DFT results

[WC] HfZr3Co4Pt4In4 in P-43m, No. 215, spins up-up-down-down (remark: doubtful): relative energy vs. the run started with all spins parallel = 3.774 meV per Co atom
[r2SCAN meta-GGA] CoCu3 in Pm-3m, No. 221, spins tetrahedral (remark: doubtful): relative energy vs. the run started with all spins parallel = -9.058 meV per Co atom
[r2SCAN meta-GGA] Ca2Co2Cu in Immm, No. 71, spins up-up-down (remark: doubtful): relative energy vs. the run started with all spins parallel = -21.23 meV per Co atom
[r2SCAN meta-GGA] BaCoSeSO8 in Cm, No. 8, spins up-up-down (remark: doubtful): relative energy vs. the run started with all spins parallel = 1.364 meV per Co atom
[DFT (PBEsol)] Co in Fm-3m, No. 225, spins up-up-down-down (remark: doubtful): relative energy vs. the run started with all spins parallel = 152.1 meV per Co atom
[HSE06 hybrid DFT] defect chalcopyrite CoGa2S4, spins 120° spiral (remark: doubtful: the k-mesh, or the interpolation on it, may be too coarse): relative energy vs. the run started with all spins parallel = 0.754 meV per Co atom
[r2SCAN meta-GGA] Ir3Co in Imm2, No. 44, spins 120° spiral (remark: doubtful): relative energy vs. the run started with all spins parallel = 152.1 meV per Co atom
[r2SCAN meta-GGA] Ir2CoPt in P4mm, No. 99, spins up-up-down-down (remark: doubtful): relative energy vs. the run started with all spins parallel = 72.21 meV per Co atom